CH2CHC on Ru(0001) was studied in rev-vdW-DF2, where its net Bader charge on the adsorbate equals -0.64 e, its work function change on adsorption (one adsorbate per 1.02 nm²) equals -0.48 eV and its highest harmonic wavenumber of the adsorbate equals 3047 cm-1.

Within rev-vdW-DF2, COOH* on O-precovered Mo(110), 10.7 O nm⁻² (in-plane cell area 1.12 nm²) (remark: the layer has a lower arrangement that the search missed) is found to have a net Bader charge on the adsorbate of -0.74 e, a work function change on adsorption of 0.02 eV and a highest harmonic wavenumber of the adsorbate of 3452 cm-1.

Within r2SCAN+rVV10, CF adsorbed on amorphous SiO2 with 4.1 OH per nm² (coverage 0.69 per nm², intact) (remark: one small patch, and a learned potential made the glass; the surface is metastable, as it has a lower form; at best metastable, as a reacted form is lower in r2SCAN+rVV10) is found to have a net Bader charge on the adsorbate of -0.06 e, a vacuum level shift on adsorption of 0.07 eV and a magnitude of the adsorbate's Hirshfeld spin moment of 0.89 μB.